We ran PBE-D3 on H₂O bound to the (001) face of MgO strained by +0.5% and found that its distance from the site is 2.23 Å and its shift of the vacuum level is 0.18 eV.
We ran PBE-D3 on CH₄ on the Ca site of Ca-doped MgO(001) at an applied strain of −2% and found that its distance from the site is 2.98 Å and its shift of the vacuum level is -0.28 eV.
When N₂ bound to the (001) face of MgO strained by −1% is calculated with PBE-D3, the distance from the site is 2.53 Å and the shift of the vacuum level is -0.087 eV.
We ran PBE-D3 on PH3 on Zn in MgO(001) at −3% strain and found that its distance from the site is 2.87 Å and its shift of the vacuum level is -0.33 eV.